First-principles data

| formula | space group | theory | result |
|---|---|---|---|
| WPt | #123 | r2SCAN | calculated bandgap 0.0 eV |
| ZrW8Al | #83 | PBE | net spin moment 0.0 μ_B/atom |
| Ag2AcBS4 | #121 | r2SCAN | high-frequency dielectric constant ε∞ (r2SCAN) 6.95 |
| NaOCN | #31 | DD-r²SCANH | smallest vertical gap relative to the band gap Eg, both from DD-r2SCANH 0.14 eV |
| TlSrF3 | R-3m | r2SCAN | formation enthalpy -3.3 eV atom⁻¹ |
| MnScO3 | #62 | r²SCAN+U | spin polarisation of the current along its most favourable direction 0.0 %; largest altermagnetic splitting between spin-up and spin-down bands 0.00 eV; avg. altermagnetic splitting ΔE_avg 0.000 eV; energy of the lowest non-altermagnetic order relative to the lowest altermagnetic order -2.7 meV per magnetic atom |
| BaAg2S2 | #164 | r2SCAN | calculated bandgap 1.4 eV |
| TiOF2 | #99 | r²SCAN+rVV10 | formation enthalpy -3.5 eV atom⁻¹ |